Simulation summary

[one-shot HSE06 on r²SCAN+rVV10 orbitals and geometries] freestanding Hf₀.₅Zr₀.₅O₂ membrane with (010) faces and 5 cation layers, derived from the monoclinic P21/c polymorph, alternating Hf and Zr planes, bare surfaces (remark: not checked against measurements; it may have no barrier to the lower form; only metastable): surface energy σ (mean of both faces) = 1.70 J/m2, total energy relative to the bulk m-phase (P21/c) = 563.6 meV per cation